Computed values

Within MACE-MPA-0+D3(BJ) (machine-learned potential), Mg8O16Si3Ti (space group No. 6) is found to have a cell volume per atom of 11 Å^3/atom.

Nb2SSeTe2 (space group P3m1) (+0.5% biaxial strain in the (0001) plane) was studied in r2SCAN+rVV10, where its cell volume per atom equals 24 Å^3/atom.

Within PET-OMat-S (machine-learned potential), Co6PtRh (space group No. 187) is found to have a cell volume per atom of 12 Å^3/atom.

Within r2SCAN, IrLuSi3 (space group No. 107) is found to have a cell volume per atom of 17 Å^3/atom.

Within PBEsol, As2CdCoMgO8 (space group No. 1) (biaxially strained by -0.8% in the (001) plane) is found to have a cell volume per atom of 13 Å^3/atom.

Within vdW-DF3-opt1, Br2Cl4K2Te (space group No. 139) is found to have a cell volume per atom of 29 Å^3/atom.

Within MACE-MPA-0 (machine-learned potential), HfO6Pb2Ti (space group No. 123) is found to have a cell volume per atom of 14 Å^3/atom.

Within HSE06, N2Sc4Te3 (space group No. 62) (uniaxial strain ε = +3% along [100]) is found to have a cell volume per atom of 23 Å^3/atom.